Formula; Symmetry; System; Theory; Remark; Result; experiment
AlMoSiN; P63mc; -; r²SCAN; -; "density 5.727 g/cm³; mean distance to the nearest neighbour 2.207 Å; lattice constant a 2.803 Å; lattice constant c 14.06 Å; mean distance from the Mo site to its 3 nearest neighbours 2.366 Å"; -
Ba₂Mg₃Si; R3̄m; -; PBEsol; -; "density 3.680 g/cm³; mean distance to the nearest neighbour 3.231 Å; lattice constant a 6.078 Å; lattice constant c 15.89 Å; mean distance from the Si site to its 6 nearest neighbours 3.177 Å"; -
gallium(III) arsenide; P4₂/mnm; -; r²SCAN; -; "density 4.996 g/cm³; mean distance to the nearest neighbour 2.439 Å; lattice constant a 6.925 Å; lattice constant c 4.011 Å; mean distance from the As site to its 4 nearest neighbours 2.460 Å"; GaAs (zincblende, F-43m): density 5.3 g/cm³ (300 K)
Sc₂BiGaO; P4/mmm; -; r²SCAN; -; "density 6.538 g/cm³; mean distance to the nearest neighbour 2.421 Å; mean distance from Sc to its 2 nearest neighbours 2.137 Å; mean distance from Bi to its 2 nearest neighbours 2.673 Å"; -
ScZrTi₂As₂; I4mm; -; r²SCAN; -; "density 5.957 g/cm³; mean distance to the nearest neighbour 2.720 Å; lattice constant a 3.789 Å; lattice constant c 14.82 Å; mean distance from the As site to its 9 nearest neighbours 2.750 Å"; -
SnO; Fm-3m; -; r²SCAN; -; "density 6.840 g/cm³; mean distance to the nearest neighbour 2.538 Å; lattice constant a 5.076 Å; mean distance from the Sn site to its 6 nearest neighbours 2.538 Å"; SnO (P4/nmm): density 6.5 g/cm³
ordered Ba₀.₇₅Ca₀.₂₅; Fm3̄m; -; r²SCAN; -; "density 3.183 g/cm³; mean distance to the nearest neighbour 4.247 Å; lattice constant a 9.808 Å; mean distance from the Ca site to its 8 nearest neighbours 4.247 Å"; -
Sc₃GaO; Pm3̄m; -; r²SCAN; -; "density 4.459 g/cm³; mean distance to the nearest neighbour 2.354 Å; lattice constant a 4.347 Å; mean distance from the Ga site to its 12 nearest neighbours 3.074 Å"; -
Li₂PdIn; F4̄3m; -; r²SCAN; -; "density 6.080 g/cm³; mean distance to the nearest neighbour 2.753 Å; lattice constant a 6.357 Å; mean distance from the Pd site to its 8 nearest neighbours 2.753 Å"; -
Mn₃PtP; P4̄m2; -; PBEsol; -; "density 8.391 g/cm³; mean distance to the nearest neighbour 2.299 Å; lattice constant a 3.988 Å; lattice constant c 4.864 Å; mean distance from the P site to its 6 nearest neighbours 2.263 Å"; -
cadmium nitride; P6₃/mmc; -; r²SCAN; -; "density 7.431 g/cm³; mean distance to the nearest neighbour 2.263 Å; lattice constant a 3.756 Å; lattice constant c 13.36 Å; mean distance from the Cd site to its first shell of neighbours 2.322 Å"; Cd3N2 (Ia-3): density 7.67 g/cm³
ordered Mg₀.₅Hg₀.₅Te; Amm2; -; HSE06; -; "density 5.713 g/cm³; mean distance to the nearest neighbour 2.817 Å; lattice constant a 4.632 Å; lattice constant b 9.258 Å; lattice constant c 13.02 Å; mean distance from Hg to its 6 nearest neighbours 3.006 Å"; -
CsRbTe2; Pmc21; -; r²SCAN; -; "density 4.526 g/cm³; mean distance to the nearest neighbour 3.276 Å; lattice constant a 4.986 Å; lattice constant b 6.108 Å; lattice constant c 11.41 Å; mean distance from Cs to its 11 nearest neighbours 3.933 Å"; -
HfTiZn; P4/nmm; -; r²SCAN; -; "density 9.003 g/cm³; mean distance to the nearest neighbour 2.801 Å; lattice constant a 3.434 Å; lattice constant c 9.127 Å; mean distance from the Zn site to its 14 nearest neighbours 3.050 Å"; -
HfAu₃S₄; P4̄3m; -; r²SCAN; -; "density 7.029 g/cm³; mean distance to the nearest neighbour 2.463 Å; lattice constant a 5.963 Å; mean distance from the Au site to its 4 nearest neighbours 2.533 Å"; -
monoclinic wolframite-type CuWO4; P2/c; +1% biaxial strain in the (010) plane; HSE06; not the ground state; density 7.748 g/cm³; unstrained CuWO4 (P-1): density 7.5 g/cm³ (298 K)
tungsten digermanide; P6₂22; -; r²SCAN; -; "density 12.09 g/cm³; mean distance to the nearest neighbour 2.649 Å; lattice constant a 4.809 Å; lattice constant c 6.772 Å; mean distance from the W site to its 10 nearest neighbours 2.726 Å"; WGe2 (MoSi2 type, I4/mmm): density 12.1 g/cm³ (X-ray density, Ge-rich limit of homogeneity range, X-ray powder diffraction)
LaAgIn₂; R3m; -; r²SCAN; -; "density 7.868 g/cm³; mean distance to the nearest neighbour 3.196 Å; lattice constant a 5.219 Å; lattice constant c 12.79 Å; mean distance from the La site to its 11 nearest neighbours 3.331 Å"; -
Sb₃Se₂; R3̄m; -; r²SCAN; -; "density 6.098 g/cm³; mean distance to the nearest neighbour 2.871 Å; lattice constant a 4.102 Å; lattice constant c 29.34 Å; mean distance from the Se site to its 6 nearest neighbours 3.142 Å"; -
TiZr₃SSe₇; P3m1; -; r²SCAN+D3(BJ); -; "density 5.166 g/cm³; mean distance to the nearest neighbour 2.635 Å; lattice constant a 3.717 Å; lattice constant c 24.35 Å; mean distance from the Zr site to its 6 nearest neighbours 2.658 Å"; -
ordered VMo₀.₇₅W₀.₂₅; Fmmm; -; r²SCAN; -; "density 9.703 g/cm³; mean distance to the nearest neighbour 2.617 Å; lattice constant a 6.154 Å; lattice constant b 8.467 Å; lattice constant c 8.874 Å; mean distance from Mo to its 8 nearest neighbours 2.658 Å"; -
NaCa2CsCl6; R3; -; r²SCAN; -; "density 2.515 g/cm³; mean distance to the nearest neighbour 2.803 Å; lattice constant a 7.362 Å; lattice constant c 18.93 Å; mean distance from the Ca site to its 6 nearest neighbours 2.733 Å"; -
CaCd₃Ru₂Zn₆; R3m; -; r²SCAN; -; "density 8.088 g/cm³; mean distance to the nearest neighbour 2.722 Å; lattice constant a 5.206 Å; lattice constant c 25.50 Å; mean distance from Ca to its 16 nearest neighbours 3.093 Å; mean distance from Cd to its 16 nearest neighbours 3.086 Å"; -
TiMo₃; Cmcm; -; r²SCAN; -; "density 8.947 g/cm³; mean distance to the nearest neighbour 2.710 Å; lattice constant a 6.317 Å; lattice constant b 8.839 Å; lattice constant c 4.463 Å; mean distance from the Mo site to its first shell of neighbours 2.891 Å"; -